Simulation summary

Y2ScGaN4 [R3m, no. 160] was studied in PBEsol, where its orientationally averaged effective hole mass (harmonic average) equals 0.590 m₀.

Within r2SCAN+D3(BJ)-ATM, BaPdGe3 [I4mm, no. 107] (-2% uniaxial strain parallel to [110]) is found to have a mean atomic volume of 21.3 A^3/atom.

Na2PbI4 [Cmmm, no. 65] (biaxial ε_∥ = +1.2%, (001) plane) was studied in PBEsol, where its static dielectric constant ε_0 equals 10.1.

Within MS2, Al4NPAs2 [P-42m, no. 111] (biaxial ε_∥ = +1%, (001) plane) is found to have an E(ε) − E(0) of 1.709 meV per atom and a mean in-plane stress (negative in compression) of 1.608 GPa.

Within optB88-vdW, La2CdSi [Pmmm, no. 47] (remark: doubtful) is found to have a ⟨v_F⟩ of 2.756 10⁵ m/s.

Within AM05, SiGe [Fmmm] (-1.5% biaxial strain in the (001) plane) is found to have a mean atomic volume of 22.4 A^3/atom.

RbAlPH [P63mc] was studied in HSE06, where its calculated band gap E_g equals 2.97 eV.

MgScInZn [Pmmm, no. 47] was studied in PET-OMat-S (machine-learned potential), where its B_0 equals 60 GPa.